Simulation summary

Compound	Space group	System	Theory	Remark	Result
SiOH/W(110)	-	-	r2SCAN+rVV10//rev-vdW-DF2	the same calculation in rev-vdW-DF2 missed its lab check	formation energy (against H2O(g), SiH4(g) and H2(g)) -2.70 eV
Ru	No. 194	silver impurity atom on the (0001) facet, type-B close-packed step (triangular microfacet) of the unreconstructed (01-19) vicinal face, alternating A and B steps at a mean spacing of 10.5 Å, Ag coverage of one per 8.1 Å of step, with respect to Ag replacing a first-layer Ru atom in the center of the terrace	r2SCAN+rVV10 on rescaled PBEsol geometries	not checked against measurements	site energy (in place of a step-edge Ru atom) -0.27 eV; site energy (in place of a top-layer Ru atom at the step's foot) 1.21 eV; site energy (attached to the step as an adatom, with the extra Ru atom at the bulk's energy) -0.27 eV; site energy (as an adatom on the terrace, with the extra Ru atom at the bulk's energy) 0.18 eV
amorphous InGaZnO4 (a-InGaZnO4)	-	O atom (bonded to 4 Zn; 2.86 Å from the defect) at an O vacancy holding one H (charge -1; as H on metal; the missing O was bonded to 1 In, 1 Ga and 1 Zn; nearest metals Ga at 1.4 Å, In at 1.7 Å, Zn at 2.2 Å, Zn at 3.3 Å and In at 3.5 Å)	LAK on r2SCAN geometries	such values missed their lab check; a learned potential made the glass; metals trap two of the electrons, and in HSE06 such forms are almost never as stable as charge +1	quadrupole coupling C_Q of ¹⁷O 2.34 MHz
free-standing HfO2 slab (parent phase: polar orthorhombic Pca21, orientation: (101), cation layers: 8)	-	P along [001], double-sided H2O adsorption (1 per face) with 1 H⁺ removed at P+ and re-adsorbed at P−, all per 36 Å² cell	r2SCAN+rVV10	not checked against measurements	spacing between cation layers 1 and 2 (counted from the polarization's positive face) 1.640 Å; spacing between cation layers 2 and 3 (counted from the polarization's positive face) 1.836 Å; spacing between cation layers 3 and 4 (counted from the polarization's positive face) 1.822 Å; spacing between cation layers 4 and 5 (counted from the polarization's positive face) 1.810 Å; spacing between cation layers 5 and 6 (counted from the polarization's positive face) 1.795 Å; spacing between cation layers 6 and 7 (counted from the polarization's positive face) 1.854 Å
OH-terminated amorphous SiO2 (4.1 OH nm⁻²)	-	etch step (*O)SiF3 + MeOH(g) → *OH + SiF3(OCH3)(g) (MeOH breaking the last Si-O back bond; once the site has reacted with 2 HF), initial d(Si-F) = 1.56, 1.57, 1.57 Å and d(Si-O) = 1.60 Å at the reacting Si, 1.60 Å bond broken, cell area 1.45 nm²	RPBE//r2SCAN+rVV10	not checked against measurements; one patch of a glass that a learned potential made; one site of one small amorphous model; the surface is metastable, as it has a lower form	adsorption energy before reaction (negative if bound) -0.01 eV; reaction energy (from the separated reactants to the separated products) 0.02 eV; reaction energy (from the separated reactants to the separated products, at the best site found) -0.12 eV; reaction energy (from the separated reactants to the adsorbed products, before desorption) -0.08 eV
gaseous NiCp(OH)	-	name: (cyclopentadienyl)(hydroxo)nickel	ωB97X-D3(BJ)	-	Hirshfeld charge on the Ni atom 0.31 e; Hirshfeld charge on the cyclopentadienyl ligand -0.05 e; Hirshfeld charge on the hydroxo ligand -0.27 e; Hirshfeld spin population on the Ni atom 1.49; Hirshfeld spin population on the cyclopentadienyl ligand 0.31; Hirshfeld spin population on the hydroxo ligand 0.21
GaP	No. 216	Frank partial at the edge of an interstitial-type faulted loop, Burgers vector b = 1/3⟨111⟩, dislocation line ∥ ⟨110⟩, stacking fault plane (111), most stable core found, periodic dipole array, core–core distance 19 Å	r2SCAN meta-GGA	not checked against measurements; the cell has little or no gap, so it may not be converged	smallest bond angle (at the P core) 76 degrees; largest bond angle (at the P core) 162 degrees
a-In–Ga–Zn–O with cation ratio In:Ga:Zn = 3:1:1	-	In atom (neighbours O at 2.07, 2.10, 2.14, 2.18, 2.19 and 2.29 Å; nearest metal Ga at 3.06 Å), pristine structure from quench run 1	LAK ΔSCF on r2SCAN geometries	not checked against measurements; a learned potential made the glass	core-level In 3d binding-energy shift (relative to its element's mean in the defect-free film) -0.38 eV
free-standing Hf0.5Zr0.5O2 slab (parent phase: polar orthorhombic Pca21, orientation: (110), cation layers: 8)	-	spontaneous polarization along c, Hf/Zr/Hf/Zr plane sequence, top and bottom surfaces each with 1 HF added per 37 Å²	r2SCAN+rVV10	the same calculation in HSE06 missed its lab check; sensitive to the arrangement of H; the k-mesh can miss a band edge	ionisation energy (from the bulk band edge, mean of both faces) 7.60 eV
vapor-phase conversion of MoCl5 and SiCl3 into MoCl4 and SiCl4 by an abstraction mechanism	-	-	ωB97X-D3(BJ)	-	Hirshfeld charge on the Mo in the first product 0.61 e; Si-Cl distance (new bond in the second product) 2.02 Å; Si-Cl Mayer bond order (new bond in the second product) 1.25; Hirshfeld charge on the Si in the second product 0.34 e
a-In–Ga–Zn–O with cation ratio In:Ga:Zn = 2:1:1	-	In atom (bonded to 4 O; 3.20 Å from the defect) at interstitial H (charge +1; as a hydroxyl; nearest metals Zn at 2.5 Å, In at 2.7 Å, In at 2.8 Å, In at 3.2 Å and In at 3.2 Å)	LAK on r2SCAN geometries	such values missed their lab check, which had only other elements; a learned potential made the glass; the sign means little, as η is near 1	quadrupole coupling C_Q of ¹¹⁵In 226 MHz
TiSi2	No. 70	indium diffusion via vacancies, occupying the Si lattice site, associated with a missing Si atom, lattice constants in the order c > b > a	r2SCAN meta-GGA	this method missed its lab check	activation energy of diffusion at a fixed vacancy concentration 0.44 eV
a 4-atom Ag cluster on bare AlN(10-10)	-	lowest form found, unreacted with the surface	HSE06+D3(BJ)//r2SCAN+rVV10	the same calculation in r2SCAN+rVV10 missed its lab check	binding energy per atom against isolated adatoms (positive if bound) 0.68 eV; binding energy per atom against free atoms (positive if bound) 2.25 eV; energy to split into adsorbed clusters of 2 and 2 atoms 0.31 eV
cubic diamond (C)	-	interstitial platinum atom (Pt_i)	r2SCAN with HSE06 band edges	a lower state may be missing; spin-orbit coupling matters here, and is left out; less sure for a partly filled d or f shell; a charge may not be stable; the host's gap may be too narrow; not converged with the cell's size	transition level above valence band (-1/-2) 5.09 eV; transition level below conduction band (-1/-2) 0.21 eV
bare CoSi2(111), ending in a Si-Co-Si trilayer	-	surface Co atom (bonded to 7 Si, and to Cl and Mo of the adsorbate; 0.4 Å below the adsorbate-free surface's top heavy atom) beside reacted MoCl5 (split into Cl3Mo (on Co and Si), Cl (on Co and Si) and Cl (on Si)), coverage 0.91 per nm²	r2SCAN+rVV10	other products may be lower	shortest bond length Co-Si 2.33 Å; longest bond length Co-Si 2.47 Å; bond length Co-Cl (to the adsorbate) 2.50 Å; bond length Co-Mo (to the adsorbate) 2.60 Å
Mo(PF3)6 adsorbate on the silicon-terminated (110) face of Mo3Si already covered by 8.9 additional silicon atoms per square nanometer	-	cell cross-section 2.03 nm^2	rev-vdW-DF2	-	longest Mo-P bond length within the adsorbate 2.38 Å; longest F-P bond length within the adsorbate 1.58 Å